First-principles data

crystal; case; method; remark; Rice-Wang strengthening energy per solute atom (positive = strengthening, negative = embrittling), solute in its most stable site on either fracture surface [eV]
Si in the fcc-Cu Σ9(111)/(-1-15)[1-10] asymmetric tilt GB; one solute atom per 1.00 nm²; DFT (PBEsol); only its sign in r2SCAN was checked against measurements; -0.17